Calculated properties

tetragonal BaWO4 was studied in r2SCAN, where its mean on-site interatomic force constant (IFC) for Ba equals 97 N/m, its mean on-site interatomic force constant (IFC) for W equals 1043 N/m and its mean on-site interatomic force constant (IFC) for O equals 260 N/m.